Calculations on Y2BeO4 (Pnma) with r²SCAN yield an elastic constant C11 of 269 GPa, an elastic constant C12 of 98.1 GPa, an elastic constant C13 of 72.1 GPa, an elastic constant C22 of 239 GPa, an elastic constant C23 of 70.0 GPa and an elastic constant C33 of 137 GPa.
Calculations on hexagonal Sc2Mg3Al3 intermetallic (No. 187) with r²SCAN yield a ⟨V_Bader⟩(Sc) of 14.0 Å3, a ⟨V_Bader⟩(Mg) of 8.1 Å3 and a ⟨V_Bader⟩(Al) of 32.0 Å3.
Calculations on hexagonal cesium rubidium sodium arsenide (CsRbNaAs) (No. 186) with r²SCAN yield a r²SCAN energy gap without spin-orbit interaction of 0.66 eV.
Calculations on monoclinic hafnium carbide (Hf10C9) (No. 15) with r²SCAN yield a g(EF) of 0.20 per eV per atom.
Calculations on monoclinic C10H8Br2N2Zn (No. 15) with r2SCAN+rVV10 yield a hole effective mass along c of 0.51 m0, an effective hole mass parallel to b of 26 m0 and a mh* normal to the bc plane of 42 m0.
With r²SCAN, we obtain for monoclinic scandium hafnium tantalum carbide (ScHfTa2C4) (No. 10) a ⟨V_Bader⟩(Sc) of 8.8 Å3, a ⟨V_Bader⟩(Hf) of 11.0 Å3, a ⟨V_Bader⟩(Ta) of 10.8 Å3 and a ⟨V_Bader⟩(C) of 13.0 Å3.
With r²SCAN, we obtain for orthorhombic Pd5PtCu2 intermetallic (No. 55) a ⟨V_Bader⟩(Pd) of 14.9 Å3, a ⟨V_Bader⟩(Pt) of 17.0 Å3 and a ⟨V_Bader⟩(Cu) of 10.9 Å3.
With r²SCAN, we obtain for rhombohedral lithium plutonium palladium phosphide (Li2PuPd2P2) (No. 166) a shortest Pd–P bond length of 2.40 Å, a shortest Li–P bond length of 2.53 Å and a shortest Pu–P bond length of 3.01 Å.
With r2SCAN+rVV10 shifted to the HSE06 gap, we obtain for orthorhombic BaCdGeS4 (No. 43) an energy at which direct absorption first reaches 1 per micrometre of 4.00 eV, a calculated absorption onset energy minus bandgap of 0.22 eV, an energy at which direct absorption first reaches 10 per micrometre of 4.24 eV, a direct absorption coefficient at 589 nm of 0.00 per μm and a theoretical maximum power conversion efficiency of a 0.5 μm thick solar cell from direct absorption of 0.1 %.
Calculations on orthorhombic YMgSn intermetallic (No. 62) with r²SCAN yield an yttrium electric field gradient (Vzz) of -1.83 ×10²¹ V/m², a (Vxx − Vyy)/Vzz at the Y site of 0.33, a magnesium electric field gradient (Vzz) of 0.32 ×10²¹ V/m², a (Vxx − Vyy)/Vzz at the Mg site of 0.96, a magnitude of the Mg quadrupole coupling constant of 1.53 MHz and a highest-frequency Mg NQR line of 0.407 MHz.
Calculations on monoclinic titanium oxide (Ti3O5) (No. 12) with r2SCAN+U yield an elastic constant C46 of 2.3 GPa.
Calculations on BaAg2As2 (I4/mmm) with r²SCAN yield a barium electric field gradient (Vzz) of 1.03 ×10²¹ V/m², a (Vxx − Vyy)/Vzz at the Ba site of 0.00, a magnitude of the Ba quadrupole coupling constant of 5.88 MHz, a highest-frequency Ba NQR line of 2.94 MHz, a silver electric field gradient (Vzz) of -0.85 ×10²¹ V/m² and a (Vxx − Vyy)/Vzz at the Ag site of 0.00.
Calculations on tetragonal strontium palladium arsenide (SrPd3As) (No. 129) with r²SCAN yield a wavelength of the reflectance dip of 430 nm and a R_min at the reflectivity dip of 43 %.
Calculations on orthorhombic KVO(AsO4) (No. 33) with r2SCAN+U yield a conduction-band effective mass along c of 2.5 m0 and a b-axis electron effective mass of 6.9 m0.
With r²SCAN, we obtain for orthorhombic platinum boride (Pt2B) (No. 70) a calculated band-gap energy of 0.00 eV.
With r²SCAN, we obtain for tetragonal TiCrNi14 intermetallic (No. 123) a magnitude of the Cr quadrupole coupling constant of 1.46 MHz and a highest-frequency Cr NQR line of 0.732 MHz.
With r²SCAN, we obtain for trigonal titanium aluminum nitride (Ti6Al2N) (No. 164) an elastic constant C11 of 228 GPa, an elastic constant C12 of 110 GPa, an elastic constant C13 of 66.8 GPa, an elastic constant C33 of 282 GPa, an elastic constant C44 of 80.6 GPa and an elastic constant C14 of -14.2 GPa.
Calculations on Sb2CNH3F14 (P21/m) with r2SCAN+rVV10 shifted to the HSE06 gap yield an energy at which direct absorption first reaches 1 per micrometre of 7.64 eV, a calculated absorption onset energy minus bandgap of 0.42 eV, an energy at which direct absorption first reaches 10 per micrometre of 7.94 eV, a direct absorption coefficient at 589 nm of 0.00 per μm and a theoretical maximum power conversion efficiency of a 0.5 μm thick solar cell from direct absorption of 0.0 %.
With r²SCAN, we obtain for rhombohedral copper cobalt titanium sulfide (Cu2CoTi3S8) (No. 166) (remark: metallic, and in good metals electrons carry most of the heat) a B/G of 2.60, a longitudinal sound velocity of 6.13 km/s, a transverse acoustic velocity of 3.09 km/s, a vm of 3.47 km/s, a characteristic Debye temperature Θ of 400 K and an amorphous limit of the lattice thermal conductivity of 1.0 W/(m K).
With r²SCAN, we obtain for trigonal silver magnesium gallium fluoride (AgMgGaF6) (No. 163) a B0 of 57 GPa.
With r²SCAN, we obtain for orthorhombic Sr6PdAu5 intermetallic (No. 65) an imaginary dielectric function ε2 (interband only) at 0.5 eV of 9.7, an imaginary dielectric function ε2 (interband only) at 0.75 eV of 4.4, an imaginary dielectric function ε2 (interband only) at 1 eV of 3.8, an imaginary dielectric function ε2 (interband only) at 1.25 eV of 3.6, an imaginary dielectric function ε2 (interband only) at 1.5 eV of 4.4 and an imaginary dielectric function ε2 (interband only) at 2 eV of 8.9.
With r2SCAN+rVV10, we obtain for CsMnP2S7 (C2) an average volume per atom of 24.9 Å^3/atom.
With r2SCAN+U, we obtain for K4PbPu3O12 (R-3) a shortest Pu–O bond length of 1.91 Å, a shortest Pb–O bond length of 2.42 Å and a shortest K–O bond length of 2.85 Å.
Calculations on monoclinic Ra(OH)2·H2O (No. 11) with r²SCAN yield an average electron effective mass of 0.43 m0.